Within r2SCAN, the H-S pair (interstitial H and S on Ru's site) in Ru (P63/mmc) (96-site supercell) is found to have a H–S separation in the most stable configuration found of 2.42 angstrom.

Ga on Hf's site next to La on Hf's site in HfZrO4 (Pc) (polar orthorhombic phase, Hf and Zr in alternate (001) planes, charge -2, atom: O with 1 Ga at 1.91 Å, 1 Zr at 2.04 Å and 1 La at 2.30 Å, 1.9 Å from the defect) was studied in PBEsol ΔSCF on r²SCAN geometries (remark: such values missed their lab check), where its O 1s XPS chemical shift vs. the equivalent site in the defect-free crystal equals -0.46 eV and its O 1s XPS chemical shift vs. the mean of all oxygen sites in the defect-free crystal equals -0.69 eV.

SiH2I2 on fluorinated bixbyite Y2O3(111) (3.1 bridging F/nm²) (non-dissociative adsorption, θ = 0.52 nm⁻²) was studied in r²SCAN+rVV10 (remark: at best metastable, as a reacted form is lower in r2SCAN+rVV10), where its net atoms-in-molecules (Bader) charge on the adsorbate equals 0.01 e and its vacuum-level change caused by the adsorbate equals 0.77 eV.

Within HSE06 on r²SCAN+rVV10 geometries, gadolinium-doped tetragonal HfO2 (space group P42/nmc) with Gd on 6.25% of its cation sites and compensating vacancies on 1.56% of its O sites (in-plane lattice fixed to the polar phase's (001) plane at -1% biaxial strain, most stable orientation of this phase, one Hf30Gd2O63 special quasirandom structure) (remark: not checked against measurements; the tetragonal cell is distorted, and is tetragonal only on average; 4f levels left out) is found to have a calculated bandgap energy (counting any defect levels) of 6.15 eV.

The etch step (*NH)SiF2(CH3) + H2O(g) → *NH2 + SiF2(CH3)(OH)(g) (H2O breaking the last Si-N back bond) on α-cristobalite SiO2(101) with 4.9 single silanols per nm² (1.63 nm² cell) was studied in RPBE//r²SCAN+rVV10 (remark: r2SCAN+rVV10 missed its lab check on barriers), where its reaction barrier measured from the adsorbed initial state equals 1.32 eV, its ΔE‡ measured from the separated reactants equals 1.03 eV and its reverse activation energy relative to the adsorbed products equals 1.41 eV.

A surface O atom (bonded to 2 La, and to Ta of the adsorbate; 0.2 Å below the adsorbate-free surface's top heavy atom) beside the adsorbed product of the step O-Ta(NtBu)(NEt2)2* + H2O → O-Ta(NtBu)(NEt2)(OH)* + HNEt2 (earlier: Ta(NtBu)(NEt2)3 binds at O-H and loses NEt2 as HNEt2) on hydroxylated hexagonal La2O3(0001) (10.0 OH/nm²) (at a coverage of 0.83/nm²) was studied in HSE06 ΔSCF on r²SCAN+rVV10 geometries (remark: its lab check passed, but had no case like this; one of several forms of this termination; the surface is metastable, as it has a lower form; the substrate's O line converged slowly; the product may have lower forms; a little less sure, as it converged slowly), where its oxygen 1s core-electron binding energy shift (ΔCEBE) from the same level in the substrate equals 0.96 eV.

Within r²SCAN+rVV10//rev-vdW-DF2, the reaction Mo(N(CH3)2)4* → Mo(CH3NCH2)(N(CH3)2)3* + H* on Si-terminated tetragonal MoSi2(112) precovered with 4.8 CH3 per nm² (in-plane cell area 1.65 nm²) (remark: the same calculation in rev-vdW-DF2 missed its lab check on clean surfaces' barriers; the barrier may be too high, as the path starts above the reactants' lowest state) is found to have an activation barrier relative to the adsorbed reactant of 2.02 eV and a transition-state energy relative to the gas-phase reactant of 1.15 eV.

An O atom (neighbours Ga at 1.84 Å (which has 4 O), Zn at 1.94 Å (3 O), In at 2.19 Å (5 O), In at 2.50 Å (5 O); H at 2.25 Å; 2.25 Å from the defect) at an O vacancy holding one H (charge -1; as H on metal; the missing O was bonded to 2 In and 1 Zn; nearest metals In at 1.8 Å, In at 1.9 Å, Zn at 2.2 Å, Ga at 3.3 Å and Zn at 3.5 Å) in InGaZnO4 quenched into the amorphous state at 3 K ps⁻¹ was studied in LAK ΔSCF on r²SCAN geometries (remark: not checked against measurements; a learned potential made the glass; it may ionize in a larger cell; metals trap two of the electrons, and in HSE06 such forms are almost never as stable as charge +1; without the cell's charged background, about 0.2 eV higher per unit of positive charge), where its O 1s XPS binding energy shift vs. the mean over O atoms in the defect-free film equals -0.27 eV.

tetragonal-phase Hf0.5Zr0.5O2 (P42/nmc) with substitutional carbon on 3.12% of the anion sublattice and 3.12% of oxygen sites left empty as compensating vacancies (fully relaxed, single Hf16Zr16C2O60 SQS) was studied in PBEsol (remark: not checked against measurements), where its calculated bandgap energy (counting any defect levels) equals 2.68 eV.

a single Al adatom at a B-type step on Al(111) with Ag in every other edge site was studied in transition-state theory on RPBE with r²SCAN+rVV10's prefactor (remark: the same calculation in r2SCAN+rVV10 missed its lab check on barriers; the adatom is metastable, as it's lower once it enters or rearranges the surface; the added element's arrangement is assumed), where its hop frequency per pathway along the bottom of the step at 25 °C equals 1.2e+07 s⁻¹, its hop frequency per pathway along the bottom of the step at 100 °C equals 1.6e+08 s⁻¹, its hop frequency per pathway along the bottom of the step at 250 °C equals 2.8e+09 s⁻¹ and its hop frequency per pathway along the bottom of the step at 400 °C equals 1.4e+10 s⁻¹.

an extra Sn atom in amorphous TiO2 (Fermi level at mid-gap) was studied in HSE06 on r²SCAN geometries (remark: not checked against measurements; a learned potential made the glass), where its charge state with the lowest formation energy equals 4 e.

A Ga atom (bonded to 4 O; 3.89 Å from the defect) at interstitial H (charge -1; as a hydroxyl; nearest metals Ga at 2.4 Å, Ga at 2.6 Å, Ga at 2.8 Å, Ga at 2.8 Å and Ga at 2.9 Å) in glassy Ga2O3 was studied in r2SCAN (remark: not checked against measurements; a learned potential made the glass; metals trap two of the electrons; without the cell's charged background, about 0.2 eV higher per unit of positive charge; with the core hole its sign may differ), where its initial-state contribution to the Ga 1s binding energy shift from the average over Ga atoms in the defect-free film equals 0.21 eV and its initial-state ΔBE(Ga 1s) vs. the same atom without the defect equals 0.10 eV.

Within r2SCAN, N on O's site next to Sr on Zr's site in monoclinic ZrO2 (P21/c) (charge +3, at a 3-fold site of O, C1 symmetry, local vibrational mode: the 2nd highest of 2, an asymmetric O-N-O stretch) (remark: its lab check passed, but had no case like this) is found to have a harmonic ¹⁴N → ¹⁵N isotope shift for the defect N atom of -24.3 cm^-1 and a Δω_harm (¹⁶O → ¹⁸O at an O site 1.27 Å from the defect N) of -21.6 cm^-1.

Within DD-r²SCAN, F substituting for O (FO) in α-quartz GeO2 (P3121) (total magnetic moment 0 μB for q = +1 and 1 μB for q = 0) (remark: one charge is never the lowest (negative U); from an extrapolated curve; such values missed their lab check) is found to have a lattice relaxation energy in charge state 0, starting from the relaxed structure of charge state +1 of 2.32 eV.

Within harmonic transition-state theory on optB88-vdW//rev-vdW-DF2, the reaction Ru(acac)2(CO)2* → Ru(CH3C(O)CC(CH3)O)(acac)(CO)2* + H* on Al-terminated RuAl(100) precovered with 1.9 acac per nm² (1.61 nm² cell, acac: acetylacetonate) (remark: the same calculation in rev-vdW-DF2 missed its lab check on clean surfaces' barriers; an adsorbed state may be short-lived; may be too fast, as any rise to the separated fragments isn't counted) is found to have a log10 kf(200 °C) in s⁻¹ of 6.7, a log10 kf(300 °C) in s⁻¹ of 7.7 and a log10 kf(400 °C) in s⁻¹ of 8.4.

Within rev-vdW-DF2, the reaction cyclo[C(CH3)CH(O)CHCHCH]* → cyclo[C(CH3)CH(O)CHCCH]* + H* on Ir(100) is found to have a C–H distance in the transition state, breaking bond of 1.60 angstrom, a magnitude of the imaginary frequency at the transition state in the rigid-slab approximation of 908 cm^-1, a net QTAIM charge on the adsorbate in the transition state of -0.69 e and a ZPE(TS) − ZPE(reactant state) of -0.20 eV.

silicon (space group Fd-3m) with a substitutional beryllium concentration of 1.5×10²¹ atoms/cm³ (3.12 at.%) (neutral dopants on a regular lattice, r2SCAN cell of the dopant-free crystal, SOC off) was studied in HSE06 on r²SCAN geometries (remark: this method missed its lab check), where its m_opt (pristine host, rigid-band model, equal hole density) equals 0.430 mₑ and its unscreened free-carrier plasma energy from rigid emptying of the undoped host's valence bands to the same hole concentration equals 3.15 eV.

Within r²SCAN+rVV10, the ligand transfer F* + BCl3 → Cl* + BFCl2, which hands Cl to the added Al atom (originally bonded to 5 F; already with 1 Cl in place of as many F) on defective α-AlF3(01-12) surface with one AlF3 added as an ad-unit (surface area of 1.92 nm² per cell) is found to have a length of the newly formed Cl-Al bond in the product of 2.38 angstrom.

Within r2SCAN, an O dangling bond (backed by one Si) with F in place of the O near the interface of SiO2 on Si(001) (model 2) (3.8 Å into the amorphous SiO2 from interface 2) (remark: one site in one model; shallow levels aren't counted) is found to have a stable defect charge state q from VBM to CBM of Si of 0.00 e.

Within HSE06 (partly with r²SCAN force constants) + T-matrix, Na substituting for Si (NaSi) in zinc-blende Ge0.5Si0.5 (ordered structure, neutral charge state with 1 unpaired electron) (remark: not checked against measurements; leaves out scattering by the defect's spin or reorientation; the change in the bonds probably reaches beyond the atoms calculated; rough, as its spin state depends on the k-points; the real, disordered material conducts heat much less well; rough, as an atom is too loosely held to be harmonic) is found to have a lowest resonance frequency of phonon scattering from scattering phase shifts, sharp and broad resonances alike of 0.31 THz.

Within LC-ωPBE + transition-state theory with a kT/h prefactor, oxygen vacancy near the a-HfO2/a-SiO2 interface (model 2) (5.3 Å into the amorphous SiO2 from interface 1, total charge 0, reaction: Si-Si + a free H atom → Si• + H-Si, or a bridge of H) (remark: one path at one site in one model; not checked against measurements) is found to have a common logarithm of the zero-point-corrected back-reaction rate in s⁻¹ at 125 °C of -7.8 and a common logarithm of the zero-point-corrected back-reaction rate in s⁻¹ at 400 °C of 0.9.

Within r2SCAN, an In atom (bonded to 5 O; to 6 O without the defect; 2.10 Å from the defect) at an O vacancy (charge 0; the missing O was bonded to 3 In; nearest metals In at 1.6 Å, In at 1.9 Å, In at 2.1 Å, In at 3.6 Å and In at 3.6 Å) in amorphous ternary oxide containing indium and zinc in a mole ratio of 5 to 1 (remark: not checked against measurements; a learned potential made the glass; with the core hole its sign may differ) is found to have an initial-state contribution to the In 1s binding energy shift from the average over In atoms in the defect-free film of 0.20 eV and an initial-state ΔBE(In 1s) vs. the same atom without the defect of 0.57 eV.

The Nb–F complex (Nb_{Hf}–F_{i}) in m-HfO2 (charge +1, spin 1/2, about C1 symmetry, nucleus: F with 2 O at 2.09 to 2.34 Å and 3 Hf at 2.23 to 2.42 Å, part of the defect, 2.09 Å from the atom with the most spin) was studied in HSE06 (remark: in a test radical the isotropic part was over 25% off the all-electron value), where its ¹⁹F isotropic hfc constant equals 318 MHz and its axial component b of the fluorine-19 hyperfine interaction (A∥ = a_iso + 2b) equals 181 MHz.

The Ga–Te complex (GaSi–TeSi) in Si (charge 0, spin 1/2, about C3v symmetry, nucleus: Si with 4 Si at 2.36 Å, 4.48 Å from the atom with the most spin, mean of 3 alike, the higher in isotropic coupling's size of 2 such) was studied in PBEsol on HSE06 geometries (remark: the cell is far too small for this state; sensitive to the k-mesh), where its Voronoi atomic spin population ρ equals 0.004 electrons.